First-principles data

With PBE0-D3(BJ)/SMD//B3LYP-D4, we obtain for Si-H bond cleavage in Si(SiH3)3-H (Si cluster model) by aqueous NH3 (3 further explicit waters, etchant at 1 mol/L, direct path with no adduct) (remark: this method missed its lab check; the change with temperature is unreliable) a base-10 logarithm of the per-bond Eyring rate in s⁻¹ at 80 °C and an etchant concentration of 1 mol L⁻¹ of -11.4.

With RPBE, we obtain for tetragonal MgAl2 (I4_1/amd) (remark: not checked against measurements) an a-axis ρ₀λ figure of merit in the constant-mean-free-path approximation of 7.37 ×10⁻¹⁶ Ω m², a resistivity–mean free path product for transport along c, constant-λ approximation of 8.17 ×10⁻¹⁶ Ω m² and a direction-averaged ρ₀λ product (constant mean free path approximation) of 7.62 ×10⁻¹⁶ Ω m².